Compound; Symmetry; System; Functional; Remark; Surface formation energy [J m⁻²]
Nb3In; P4/mmm, no. 123; (110)-oriented surface, 7.2 Å film; HSE12s; doubtful: it includes the strain energy of another functional's geometry; 2.06